First-principles data

r2SCAN+rVV10 predicts that a surface O atom (bonded to H and 2 Zn; donating an H bond to O; 0.2 Å above the adsorbate-free surface's top heavy atom) beside intact adsorbed H2S on hydroxylated wurtzite ZnO(0001), with 5.6 bridging OH per nm² (coverage 0.92 per nm²) (remark: the slab has an unscreened polarization field; at best metastable, as a reacted form is lower; a bond of the surface opens) has a bond length d(O-H) of 0.98 Å, a shortest O-Zn bond distance of 1.99 Å, a maximum O–Zn bond length of 2.09 Å and a H-bond distance between its own H and the accepting O atom of 1.84 Å.
r2SCAN+rVV10 predicts that a surface O atom (bonded to H and Hf, and to Hf of the adsorbate; accepting an H bond from O; 1.7 Å below the adsorbate-free surface's top heavy atom) beside the adsorbed product of the step O-Hf(C5H5)(NMe2)2* + H2O → O-Hf(C5H5)(NMe2)(OH)* + HNMe2 (earlier: HfCp(NMe2)3 binds at O-H and loses NMe2 as HNMe2) on OH-terminated amorphous HfO2 (6.7 OH nm⁻²) (adsorbed at a surface density of 0.84 × 10¹⁴ per cm²) (remark: one small patch, and a learned potential made the glass; the product may have lower forms) has a bond length d(O-H) of 0.97 Å, a bond length d(O-Hf) of 2.19 Å, an oxygen–hafnium bond distance to the adsorbate of 2.37 Å and an acceptor···H separation in the H bond accepted from O–H of 1.97 Å.
r2SCAN+rVV10 gives an O atom (bonded to H and C, and to Si of the surface) of intact adsorbed MeOH on beta-Si3N4 (10-10) (clean surface) (adsorbed at a surface density of 0.76 × 10¹⁴ per cm²) a bond length d(O-H) of 0.97 Å, a bond length d(O-C) of 1.48 Å, a d(O–Si_surf) of 1.82 Å and a height along the surface normal, measured from the adsorbate-free slab's topmost heavy atom of 2.0 Å.
r2SCAN+rVV10 gives a surface O atom (bonded to H and 3 La, and to Zr of the adsorbate; donating an H bond to O; 0.1 Å below the adsorbate-free surface's top heavy atom) beside the adsorbed product of the step O-Zr(NMe2)3* + H2O → O-Zr(NMe2)2(OH)* + HNMe2 (earlier: Zr(NMe2)4 binds at O-H and loses NMe2 as HNMe2) on hydroxylated h-La2O3(0001) with 10.0 OH nm⁻² (adsorbed at a surface density of 0.83 × 10¹⁴ per cm²) (remark: one of several forms of this termination; the surface is metastable, as it has a lower form; the product may have lower forms) a bond length d(O-H) of 0.97 Å, a shortest O-La bond distance of 2.69 Å, a maximum O–La bond length of 3.02 Å, an oxygen–zirconium bond distance to the adsorbate of 2.39 Å and a H-bond distance between its own H and the accepting O atom of 1.97 Å.
r2SCAN+rVV10 gives a surface O atom (bonded to H and Si, and to Hf of the adsorbate; donating an H bond to N; 0.1 Å above the adsorbate-free surface's top heavy atom) beside intact adsorbed Hf(NEtMe)4 on Si(100)-(2×1) slab with one OH at the same end of every dimer in a row and one H at the opposite end (adsorbed at a surface density of 0.42 × 10¹⁴ per cm²) (remark: the surface is metastable, as it has a lower form; at best metastable, as a reacted form is lower) a bond length d(O-H) of 1.02 Å, a bond length d(O-Si) of 1.67 Å, an oxygen–hafnium bond distance to the adsorbate of 2.55 Å and a H-bond distance between its own H and the accepting N atom of 1.65 Å.
r2SCAN+rVV10 predicts that a surface O atom (bonded to H and Zr, and to Al of the adsorbate; 0.2 Å above the adsorbate-free surface's top heavy atom) beside intact adsorbed AlMe2Cl on hydroxylated (-111) face of monoclinic-phase ZrO2 bearing 4.5 bridging OH groups per square nanometer (adsorbed at a surface density of 0.75 × 10¹⁴ per cm²) (remark: partly dissociated, with a bond stretched by over 18%; a bond of the surface opens) has a bond length d(O-H) of 0.96 Å, a bond length d(O-Zr) of 2.16 Å and an oxygen–aluminum bond distance to the adsorbate of 1.90 Å.
r2SCAN+rVV10 predicts that an O atom (in OH; bonded to H, and to Si of the surface) of reacted H2O (split into OH (on Si) and H (on C)) on bare 4H-polytype SiC(11-20) (adsorbed at a surface density of 0.93 × 10¹⁴ per cm²) (remark: other products may be lower) has a bond length d(O-H) of 0.97 Å, a d(O–Si_surf) of 1.65 Å and a height along the surface normal, measured from the adsorbate-free slab's topmost heavy atom of 1.3 Å.
r2SCAN+rVV10 predicts that an O atom (bonded to H and C, and to Ga of the surface; donating an H bond to N) of intact adsorbed iPrOH on bare GaN(10-10) (coverage 1.01 per nm²) (remark: at best metastable, as a reacted form is lower) has a bond length d(O-H) of 1.08 Å, a bond length d(O-C) of 1.46 Å, a d(O–Ga_surf) of 1.99 Å, a H-bond distance between its own H and the accepting N atom of 1.53 Å and a height along the surface normal, measured from the adsorbate-free slab's topmost heavy atom of 1.5 Å.